Simulation summary

compound  space group  theory  C33 [GPa]  C44 [GPa]  C66 [GPa]
monticellite (calcium magnesium orthosilicate)  -  vdW-DF-cx  220  60.9  48.8
rock salt strontium monotelluride  Fm3̄m  rVV10  82.0  14.7  14.7